| crystal | symmetry | method | theoretical band gap with SOC [eV] |
|---|---|---|---|
| Cu10Mn2Fe3Sn5S20 | I222 | DFT-HSE06 | 1.49 |
| NiIr5Ga6 | No. 10 | DFT-r2SCAN | 0.00 |
| HfZrNb14 | No. 65 | DFT-r2SCAN | 0.00 |
| Hf3Ag | Pm-3n | DFT-r2SCAN | 0.00 |
| Ca2PuI6 | C2/m | r²SCAN+rVV10 | 0.00 |
| Pd2AsTe | No. 14 | DFT-HSE06 | 0.00 |
| Zr2Ta4C3As3 | No. 15 | DFT-r2SCAN | 0.00 |
| Hg5InI | No. 44 | DFT-HSE06 | 0.00 |
| Sc2Pd4GaSn | No. 166 | DFT-r2SCAN | 0.00 |
| La2Ir3Sn | R-3m | DFT-r2SCAN | 0.00 |
| AuAsO3 | No. 12 | DFT-r2SCAN | 0.00 |
| L10 CrPt | - | DFT-r2SCAN | 0.00 |
| HfFeRuGa | No. 119 | DFT-r2SCAN | 0.00 |
| Hg4TeSe2S | I-42m | DFT-HSE06 | 0.00 |
| Pb4MgTi2WO12 | No. 139 | DFT-HSE06 | 3.05 |
| Li4Sc3PuSe8 | R-3m | DFT-r2SCAN | 0.56 |
| Hf4RhIn | No. 123 | DFT-r2SCAN | 0.00 |
| Y2MnIr4Ga3 | No. 115 | DFT-r2SCAN | 0.00 |
| TiTeSe | No. 10 | DFT-HSE06 | 0.00 |
| BaSrPtAu | No. 156 | DFT-r2SCAN | 0.00 |
| Y6NiIr | No. 26 | DFT-r2SCAN | 0.00 |
| marcasite-type manganese diantimonide | No. 58 | DFT-r2SCAN | 0.00 |
| Y5Ir2In | No. 140 | DFT-r2SCAN | 0.00 |
| LaRhTe | No. 194 | DFT-HSE06 | 0.00 |